Formula & Space group & Functional & Formation energy from the elements [eV/atom] \\
\hline
Ga2Ni4Sc & Fmmm & r2SCAN & -0.4 \\
CrPt5 & P-62m & r2SCAN & -0.1 \\
LaFr3Cl6 & P42/m & r2SCAN+rVV10 & -2.5 \\
Ti5P3O & P63/mcm & r2SCAN & -1.6 \\
Ag2Mg4La & Cmmm & r2SCAN & -0.2 \\
ordered Cs0.5Li0.5AcSe2 & Cmcm & r2SCAN+rVV10 & -2.1 \\
HgCs2SeBr6 & I4/mmm & r2SCAN+rVV10 & -1.1 \\
In3AgPd2Y2La & Amm2 & r2SCAN & -0.8 \\
MnPO4 & Pnma & r2SCAN+U & -2.3 \\
NiBaN & P42/mmc & r2SCAN & -0.5 \\
Sn2PtCa8 & C2/m & r2SCAN & -0.6 \\
Ga5Au4Y2 & Fmmm & r2SCAN & -0.5 \\
PaNi2YO6 & P21/c & r2SCAN+U & -2.7 \\
ReTbBa2O6 & Fm-3m & r2SCAN & -2.9 \\
Sn4In4Ag & I-42m & r2SCAN & 0.1 \\
InFe8Ti3 & R3m & r2SCAN & -0.2 \\
Sr2TlNaI6 & R3 & r2SCAN+rVV10 & -1.6 \\
Ca2Ru2BP2 & C2/m & r2SCAN & -0.9 \\
BiCoO3 & Pnma & r2SCAN+U & -1.2 \\
GaAsO4·H2O & C2/c & r2SCAN & -1.5 \\
ZnMn2Cr & Fm-3m & r2SCAN & -0.1 \\
TlCdAsBr6 & P312 & r2SCAN+rVV10 & -0.7 \\
Sn3Pd5 & Cmmm & r2SCAN & -0.5 \\
AgRh5Y2Ge2 & P4/mbm & r2SCAN & -0.7 \\
C6H4F2O & P212121 & r2SCAN+rVV10 & -0.5 \\
Ta2FeSr3O9 & C2/m & r2SCAN+U & -3.2 \\
Ga8PtZr2 & P4/mmm & r2SCAN & -0.5 \\
arsenopyrite-type RhP2 & - & r2SCAN & -0.7 \\
Y3NdS6 & P21/m & r2SCAN & -2.4 \\
BiSc4P3 & P63/mmc & r2SCAN & -1.5 \\
AgCuYLa & F-43m & r2SCAN & -0.2 \\
La5MgAl3 & P63/mcm & r2SCAN & -0.3 \\